Computed values

In diffusion via vacancies in Ti5Si3 in P63/mcm (substitutional on the Ti site, paired with V_Ti) was studied in r²SCAN, where its magnetic moment of In (at the transition state) equals 0 μB, its relaxation volume (at the transition state) equals 7.3 Å³, its shortest In-Si distance (at the transition state) equals 2.61 Å and its shortest In-Ti distance (at the transition state) equals 2.80 Å.
In diffusion via vacancies in HfC in Fm-3m (substitutional on the C site, paired with V_C) was studied in r²SCAN, where its magnetic moment of In (in the lowest state) equals 0 μB, its relaxation volume (in the lowest state) equals 18.9 Å³, its shortest In-Hf distance (in the lowest state) equals 2.59 Å and its shortest In-C distance (in the lowest state) equals 3.28 Å.